Simulation summary

We ran PBEsol on monoclinic (P21/c) HfO2 with Sc on 12.5% of the cation sites and compensating vacancies on 3.12% of the O sites (stress-free, one quasi-random Hf28Sc4O62 cell) (remark: not checked against measurements) and found that its ε<sub>∞</sub> (mean) is 4.87.